Computed values

Within PBEsol, the band of the rock of CH3 bonded to C (mixed with the C-C stretch of CH3 bonded to C; one mode per cell) at the reacting site before the step (O)2Hf(NEtMe)2* + H2O → (O)2Hf(NEtMe)(OH)* + HNEtMe (earlier: Hf(NEtMe)4 binds at O-H and loses NEtMe as HNEtMe, then the grafted group loses NEtMe as HNEtMe to another O-H) on SiO₂ (amorphous, surface OH: 4.1 nm⁻²) (cell area 1.5 nm²) (remark: not checked against measurements; one small patch, and a learned potential made the glass; rough, from few k-points) is found to have a sum of the two in-plane components of the infrared intensity per cell of 0.1 km/mol.

Within rev-vdW-DF2, the band of the bend of CH bonded to two C (mixed with the C-C stretch of CH bonded to two C; the 2nd highest in wavenumber of 9 such; one mode per cell) at the reacting site after the step Si-H* + SiPh(OMe)3 → Si-SiPh(OMe)2* + MeOH on Si(100)-(2×1), with one H on each dimer atom (1.2 nm² cell) (remark: not checked against measurements; the product may have lower forms) is found to have a surface-normal component of the infrared intensity per cell of 0.5 km/mol.